Calculated properties

crystal & case & theory & remark & ¹⁷O quadrupolar coupling constant C_Q [MHz] \\
\hline
InGaZnO$_4$ in the amorphous phase & O atom (bonded to 1 In, 1 Ga and 2 Zn; 3.28 Å from the defect) at an O vacancy (charge 0; the missing O was bonded to 2 Ga and 2 Zn; nearest metals Ga at 1.4 Å, Zn at 1.6 Å, Zn at 2.3 Å, Ga at 2.4 Å and Zn at 3.5 Å) & LAK on r2SCAN geometries & such values missed their lab check; a learned potential made the glass & 2.40 \\